{"compound": "BaZrSb₆", "space_group": "C2/m, no. 12", "system": "ε_biax = +2.4% in the (001) plane, all other strains zero", "method": "PBE", "remark": "doubtful", "density of electronic states g(E) within roughly 0.2 eV on either side of the Fermi level [states/eV per atom]": 0.269}
{"compound": "argutite (GeO₂)", "system": "(001) biaxial strain, ε = +1%", "method": "HSE06@PBE", "theoretical Eg^dir [eV]": 3.317, "measured": "unstrained GeO2 (rutile, P42/mnm): band gap = 4.68 eV"}
{"compound": "ZrWN₂", "space_group": "R-3m, no. 166", "method": "PBEsol", "calculated density [g cm⁻³]": 11.67, "⟨dNN⟩ [Å]": 2.194, "length of lattice vector a [Å]": 3.154, "lattice parameter c [Å]": 15.03, "Zr-site bond length averaged over the 6 nearest neighbours [Å]": 2.242}
{"compound": "CdZnS2", "space_group": "R3m", "method": "PBE", "mean atomic volume [Å^3/atom]": 23.1}